{"compound": "Co3O2F4", "space_group": "P21/c", "method": "r2SCAN+U", "B/G ratio": 2.62, "longitudinal wave velocity [km s⁻¹]": 6.59, "shear wave velocity [km s⁻¹]": 3.31, "average sound speed v_avg [km s⁻¹]": 3.72, "characteristic Debye temperature Θ [K]": 501, "κ_L,min [W m-1 K-1]": 1.5}